First-principles data

compound & space group & case & method & remark & result \\
\hline
RuNiAl2 & P4/mmm & (110)-oriented surface, 6.3 Å thick & PBE & - & work function Φ 4.77 eV \\
SnGeO4 & P21/c & - & PBE & - & ΔE_f -1.60 eV per atom \\
Fe2Co4Ni & C2/m & (100)-oriented surface, 9.9 Å thick & PBEsol & - & mean nearest-neighbour (NN) spacing 2.411 Å; slab thickness between the outermost nuclei 9.038 Å; minimum nearest-neighbour distance 2.389 Å \\
Al2CS & R3m & (11-20)-oriented surface, 5.2 Å thick & PBEsol & doubtful: it includes the strain energy of another functional's geometry & surface energy per unit area 1.44 J m-2 \\